Simulation summary

compound  space group  method  result
Ba3ZnSb2O9  P-3m1, No. 164  r²SCAN shifted to the HSE06 gap  static refractive index n(0) 2.05; clamped-ion dielectric permittivity ε(∞) 4.20; real part of the complex refractive index at 589 nm 2.16; zero-frequency electronic birefringence Δn(0) 0.022; optical birefringence at 589 nm 0.013; direct absorption onset at α = 1 μm⁻¹ 2.28 eV
C5H6N4  P-1, No. 2  r²SCAN+rVV10 shifted to the HSE06 gap  static refractive index n(0) 1.79; clamped-ion dielectric permittivity ε(∞) 3.22; real part of the complex refractive index at 589 nm 1.84; zero-frequency electronic birefringence Δn(0) 0.414; optical birefringence at 589 nm 0.458; Abbe number 22
Tb2DyYN4 (terbium dysprosium yttrium nitride)  P2/m, No. 10  r²SCAN shifted to the HSE06 gap  static refractive index n(0) 3.10; clamped-ion dielectric permittivity ε(∞) 9.60; real part of the complex refractive index at 589 nm 2.90; zero-frequency electronic birefringence Δn(0) 0.002; optical birefringence at 589 nm 0.004; direct absorption onset at α = 1 μm⁻¹ 1.18 eV
KNaTiO3 (potassium sodium titanium oxide)  C2/c, No. 15  r²SCAN shifted to the HSE06 gap  static refractive index n(0) 1.78; clamped-ion dielectric permittivity ε(∞) 3.18; real part of the complex refractive index at 589 nm 1.81; zero-frequency electronic birefringence Δn(0) 0.113; optical birefringence at 589 nm 0.121; Abbe number 35
C4H16CoN11O3  C2/c  r²SCAN+rVV10 shifted to the HSE06 gap  static refractive index n(0) 1.78; clamped-ion dielectric permittivity ε(∞) 3.16; real part of the complex refractive index at 589 nm 1.82; zero-frequency electronic birefringence Δn(0) 0.258; optical birefringence at 589 nm 0.299; Abbe number 25
SrCu2O3  Cmmm  r²SCAN shifted to the HSE06 gap  static refractive index n(0) 2.34; clamped-ion dielectric permittivity ε(∞) 5.48; real part of the complex refractive index at 589 nm 2.55; zero-frequency electronic birefringence Δn(0) 0.980; optical birefringence at 589 nm 1.325; direct absorption onset at α = 1 μm⁻¹ 3.52 eV
Mn(BF4)2 (manganese(II) tetrafluoroborate)  C2/m, No. 12  r²SCAN+U+rVV10 shifted to the HSE06 gap  static refractive index n(0) 1.40; clamped-ion dielectric permittivity ε(∞) 1.95; real part of the complex refractive index at 589 nm 1.40; zero-frequency electronic birefringence Δn(0) 0.029; optical birefringence at 589 nm 0.030; Abbe number 130
EuI3O9  P2_1/c, No. 14  r²SCAN shifted to the HSE06 gap  static refractive index n(0) 2.00; clamped-ion dielectric permittivity ε(∞) 4.01; real part of the complex refractive index at 589 nm 2.09; zero-frequency electronic birefringence Δn(0) 0.119; optical birefringence at 589 nm 0.160; direct absorption onset at α = 1 μm⁻¹ 2.71 eV
BaSrLa4O8 (barium strontium lanthanum oxide)  Pmc2_1, No. 26  r²SCAN shifted to the HSE06 gap  static refractive index n(0) 1.99; clamped-ion dielectric permittivity ε(∞) 3.96; real part of the complex refractive index at 589 nm 2.03; zero-frequency electronic birefringence Δn(0) 0.029; optical birefringence at 589 nm 0.031; Abbe number 36
K2Ag2ZrSe4 (potassium silver zirconium selenide)  C222, No. 21  r²SCAN+rVV10 shifted to the HSE06 gap  static refractive index n(0) 2.34; clamped-ion dielectric permittivity ε(∞) 5.46; real part of the complex refractive index at 589 nm 2.52; zero-frequency electronic birefringence Δn(0) 0.008; optical birefringence at 589 nm 0.037; direct absorption onset at α = 1 μm⁻¹ 2.82 eV
C10H17N3PbS2  P-1, No. 2  r²SCAN+rVV10 shifted to the HSE06 gap  static refractive index n(0) 1.99; clamped-ion dielectric permittivity ε(∞) 3.96; real part of the complex refractive index at 589 nm 2.11; zero-frequency electronic birefringence Δn(0) 0.211; optical birefringence at 589 nm 0.315; Abbe number 9.0
CeZr2MoO8 (cerium zirconium molybdenum oxide)  Cmmm, No. 65  r²SCAN+U shifted to the HSE06 gap  static refractive index n(0) 2.33; clamped-ion dielectric permittivity ε(∞) 5.44; zero-frequency electronic birefringence Δn(0) 0.228; optical birefringence at 589 nm 0.129; direct absorption onset at α = 1 μm⁻¹ 1.88 eV; calculated offset of the absorption onset above the band gap 0.24 eV
C6H14Cl2MnN2O4  P2_1, No. 4  r²SCAN+rVV10 shifted to the HSE06 gap  static refractive index n(0) 1.60; clamped-ion dielectric permittivity ε(∞) 2.55; real part of the complex refractive index at 589 nm 1.61; zero-frequency electronic birefringence Δn(0) 0.034; optical birefringence at 589 nm 0.037; Abbe number 57
FrVBr3  P63/mmc  r²SCAN+U+rVV10 shifted to the HSE06 gap  static refractive index n(0) 1.85; clamped-ion dielectric permittivity ε(∞) 3.43; real part of the complex refractive index at 589 nm 1.89; zero-frequency electronic birefringence Δn(0) 0.039; optical birefringence at 589 nm 0.045; Abbe number 35
RbKNaBr3 (rubidium potassium sodium bromide)  P2_1/m, No. 11  r²SCAN+rVV10 shifted to the HSE06 gap  static refractive index n(0) 1.62; clamped-ion dielectric permittivity ε(∞) 2.64; real part of the complex refractive index at 589 nm 1.65; zero-frequency electronic birefringence Δn(0) 0.006; optical birefringence at 589 nm 0.006; Abbe number 37
Cs2FeCl4 (cesium iron chloride)  I4/mmm, No. 139  r²SCAN+U+rVV10 shifted to the HSE06 gap  static refractive index n(0) 1.72; clamped-ion dielectric permittivity ε(∞) 2.97; real part of the complex refractive index at 589 nm 1.75; zero-frequency electronic birefringence Δn(0) 0.010; optical birefringence at 589 nm 0.011; Abbe number 37